Computed values

Cu3Sc [I4/mmm], (001) face
functional: r2SCAN meta-GGA
E_surf: 1.6 J m-2

La3Mg3Ni2Au [P-62m], (10-10) surface, no spin
functional: r2SCAN meta-GGA
E_surf: 0.9 J m-2